First-principles data

Within r2SCAN, tetragonal Ni5Zn2Si (space group I4/mmm, tetragonal) is found to have an intermediate principal plasma energy normalized to the largest of 0.74, a flat-surface solar absorptance of 38 %, a daylight transmittance at a film thickness of 10 nm of 30 %, a localised surface plasmon Q factor (−ε_1/ε_2) for 633 nm light of 0.53, a 633 nm reflectivity of 63 % and a polarised reflectance contrast ΔR at 633 nm of 14 points.

Within Slack's formula on r2SCAN's elastic constants, hexagonal BaAs (space group P-62m, hexagonal) is found to have a κ_lat at room temperature from Slack's equation of 1.71 W/m-K.

Mg2NiTa2O8 (space group C2/m) was studied in r2SCAN, where its ΔE_f equals -2.75 eV per atom.

Within Boltzmann equation in r2SCAN+U, monoclinic BaCuZnF7 (space group P21/c, monoclinic) is found to have a coherence fraction κ_C/κ_L at room temperature (r2SCAN+U, BTE) of 20.60 % and an average frequency-normalised phonon broadening at room temperature from r2SCAN+U Boltzmann transport calculations of 3.26 %.